Formula; Space group; System; Theory; Electronic DOS in a window of about ±0.4 eV centered on the Fermi energy [states/eV per atom]
ScNi2Ga; Fm-3m; neutral Sc vacancy, 32-atom cell; r²SCAN; 0.701
Sc3As2Se; C2/m, No. 12; Sn(As) center, 1 in 10; r²SCAN+D3(BJ); 0.280